Computed values

asymmetric coincidence-site-lattice boundary Σ23 (5 1̄4 3)/(5̄ 1̄3 6) in bcc Mo, misoriented by 40.5°, with interstitial C, number 78 of 82 candidate sites, most stable first, ranked by a machine-learned force field, solute areal density 0.66 nm⁻² by r2SCAN -> minimum C-Mo distance 1.96 Å, net atomic charge of the C solute from Bader analysis -1.56 e, Voronoi polyhedron volume of the C impurity 9.3 Å3